* a-HfO2 with an OH site density of 6.7 sites/nm², reaction C8H11O2Si* + H2O → C8H12O3Si + H* at a full inhibitor layer of trimethoxy(phenyl)silane (bound by SiPh(OMe)3 + H* → SiC8H11O2* + CH4O; 2.5 per nm²), supercell area of 1.19 nm²: HSE06-D3(BJ)//r2SCAN+rVV10 (remark: r2SCAN+rVV10 missed its lab check on layers' densities and losses; one patch of a glass that a learned potential made) reaction energy (from the separated reactants to the adsorbed products) 0.29 eV, reaction energy (from the separated reactants to the separated products) 1.46 eV, desorption energy of the gaseous product 1.16 eV
* bare TiN(100), reaction C3H7O* + H2 → iPrOH + H* at a full inhibitor layer of isopropanol (bound by iPrOH → C3H7O* + ½ H2; 5.0 per nm²), 1.78 nm² cell, gas at 10 Pa: transition-state theory on optB88-vdW//r2SCAN+rVV10 (remark: r2SCAN+rVV10 missed its lab check on layers' densities and losses; the reference surface relaxed to a lower form) Arrhenius activation energy of desorption of the gaseous product (250 °C) 0.98 eV, log10 of the rate constant of desorption of the gaseous product in s⁻¹ (250 °C) 9.2, log10 of the reaction probability per collision (250 °C) -14.3
* (101) surface of α-cristobalite SiO2 with 4.9 single Si-OH groups per nm², reaction O-H* + Hf(MeCp)2Me(OMe) → O-Hf(MeCp)2Me* + MeOH (Hf(MeCp)2Me(OMe) = methoxo(methyl)bis(methylcyclopentadienyl)hafnium), 1.63 nm² slab cell, gas phase at 10 Pa: transition-state theory on optB88-vdW//r2SCAN+rVV10 (remark: r2SCAN+rVV10 missed its lab check on sticking probabilities) log10 of the net rate per site in s⁻¹, ignoring competing reactions (150 °C) 4.1, log10 of the net rate per site in s⁻¹, ignoring competing reactions (250 °C) 3.9, log10 of the net rate per site in s⁻¹, ignoring competing reactions (350 °C) 2.8, log10 of the net rate per site in s⁻¹, ignoring competing reactions (450 °C) 1.8
* W (110), bare, reaction HfCl4 → HfCl3* + Cl* at a full inhibitor layer of octylphosphonic acid (bound by OctPO3H2 → PC8H18O3* + ½ H2; 5.4 per nm²), 1.48 nm² slab cell, gas phase at 10 Pa: transition-state theory on optB88-vdW//r2SCAN+rVV10 (remark: not checked against measurements; a higher saddle may lie on the way; from a constrained structure, not a true saddle; includes a rearrangement of the surface; other bonds change too; the inhibitors move aside, over an unknown barrier; with estimated vibrations) log10 of the net rate per site in s⁻¹, ignoring competing reactions (150 °C) -25.2, log10 of the net rate per site in s⁻¹, ignoring competing reactions (250 °C) -20.7, log10 of the net rate per site in s⁻¹, ignoring competing reactions (350 °C) -17.5
* Cu (111), bare, reaction [C5H4N]* + HfCp2Me2 → Me* + [C5H4N]Hf(C5H5)2Me* (HfCp2Me2 = bis(cyclopentadienyl)dimethylhafnium) at a full inhibitor layer of pyridine (bound by pyridine → C5H4N* + ½ H2; 4.7 per nm²), less one molecule per cell,, 1.48 nm² slab cell, gas phase at 10 Pa: transition-state theory on rev-vdW-DF2//r2SCAN+rVV10 (remark: not checked against measurements; an unconfirmed saddle; with estimated vibrations) log10 of the rate constant of the reaction from the adsorbed state in s⁻¹ (250 °C) -12.6
* Ru (0001), bare, reaction [C6H17N2Si]* + HfCpCl3 → Cl* + [C6H17N2Si]Hf(C5H5)Cl2* (HfCpCl3 = trichloro(cyclopentadienyl)hafnium) at a full inhibitor layer of bis(dimethylamino)dimethylsilane (bound by SiMe2(NMe2)2 → SiC6H17N2* + ½ H2; 1.9 per nm²), 1.57 nm² slab cell, gas phase at 10 Pa: transition-state theory on r2SCAN+rVV10 (remark: not checked against measurements; from a constrained structure, not a true saddle; with estimated vibrations) log10 of the rate constant of the reaction from the adsorbed state in s⁻¹ (250 °C) 0.4